Computed values

| Compound | Space group | System | Method | Result |
|---|---|---|---|---|
| ordered MgS<sub>0.875</sub>Se<sub>0.125</sub> | No. 156 | - | DFT (LDA) | energy of formation -1.48 eV/atom |
| Sn2GeSiO8 | Imm2 | -3.6% biaxial strain in the (001) plane | rigid-ion Morse (force field) | energy relative to the unstrained cell 40.44 meV/atom; mean in-plane stress, positive in tension -18.22 GPa |